DFT results

r²SCAN run on (1-10)-oriented triclinic MoSb2O6 surface (P-1), terminated by O over MoSb2, O and 2 O finished: surface energy = 0.26 J/m²
r²SCAN run on ScTa4C4 (I4/m), (310) surface, ending in Ta over ScTa2C4 finished: surface energy = 2.08 J/m²